DFT results

Task: estimate the DFT (LDA) result for hexagonal WB4 (tungsten tetraboride) (space group P6_3/mmc).
Answer: density of states within about 0.2 eV of the Fermi level 0.107 states/eV per atom

Task: estimate the DFT-PBEsol result for tetragonal Hf2NbSi (space group P4/mmm).
Answer: density of states within about 0.2 eV of the Fermi level 0.729 states/eV per atom, mean Fermi velocity 3.606 10⁵ m/s, shear modulus (Hill average) 54.51 GPa, Young's modulus (Hill average) 145.1 GPa, elastic constant C11 188.8 GPa and elastic constant C12 141.0 GPa

Q: What does MS1 give for Sc2Rh4Cu2B (space group I4/mmm)?
A: The density of states within about 0.2 eV of the Fermi level is 0.296 states/eV per atom.

Task: estimate the rSCAN result for InCuSb (space group F-43m) (remark: doubtful).
Answer: density of states within about 0.2 eV of the Fermi level 0.396 states/eV per atom and mean Fermi velocity 10.29 10⁵ m/s

Task: estimate the DFT-PBEsol result for trigonal La2Rh (space group P-3m1).
Answer: density of states within about 0.2 eV of the Fermi level 1.112 states/eV per atom, mean Fermi velocity 3.489 10⁵ m/s, shear modulus (Hill average) 12.46 GPa, Young's modulus (Hill average) 31.91 GPa, elastic constant C11 52.47 GPa and elastic constant C12 15.04 GPa

Q: What does DFT-HSE06 give for cubic Ta3Hg (space group Pm-3n)?
A: The density of states within about 0.2 eV of the Fermi level is 1.351 states/eV per atom.

Q: What does rVV10 give for 2H-niobium(IV) sulfide (biaxially strained by -2.4% in the (0001) plane)?
A: The density of states within about 0.2 eV of the Fermi level is 0.873 states/eV per atom, the energy relative to the unstrained cell is 16.27 meV/atom and the mean in-plane stress, positive in tension is -5.851 GPa.

Task: estimate the DFT-r2SCAN result for inverse Heusler Mn2RuSn (keeping the Mn2FeSn lattice).
Answer: density of states within about 0.2 eV of the Fermi level 0.389 states/eV per atom, mean Fermi velocity 4.312 10⁵ m/s, spin polarisation near the Fermi level 31.93 % and largest spin moment on one atom 3.939 μB

Q: What does MS-PBEl give for orthorhombic Nb2CuSi2 (space group Immm)?
A: The density of states within about 0.2 eV of the Fermi level is 0.435 states/eV per atom.

Task: estimate the LAK result for L12 TiPd3 (remark: doubtful: the average over energy may be far from the value at the Fermi level itself, and can even change the other way).
Answer: density of states within about 0.2 eV of the Fermi level 0.618 states/eV per atom and mean Fermi velocity 2.114 10⁵ m/s

Q: What does DFT (LDA) give for TaMo4 (space group I4/m) (+1.2% biaxial strain in the (001) plane)?
A: The density of states within about 0.2 eV of the Fermi level is 0.507 states/eV per atom.

Task: estimate the DFT-HSE06 result for cubic IrAg7 (space group Fm-3m) (biaxially strained by +3% in the (001) plane, cell otherwise fixed).
Answer: density of states within about 0.2 eV of the Fermi level 0.305 states/eV per atom, energy relative to the unstrained cell 20.14 meV/atom and mean in-plane stress, positive in tension 5.887 GPa